Simulation summary

Formula, Space group, Case, Theory, Average volume per atom [Å^3/atom]
MnFeGe, Pmmn, at 4 GPa, r2SCAN, 13.0
BaSr2MgTe4, Imma, -, HSE06, 36.4